## Sr2Sb2O2Se3 (C2/c), gap: HSE06, wavelength: 589, thickness: 500
r2SCAN with spin-orbit coupling, by independent particles and with the shift to HSE06's gap results
remark: rough
α$_{SOC}$(589 nm): 6.19 per μm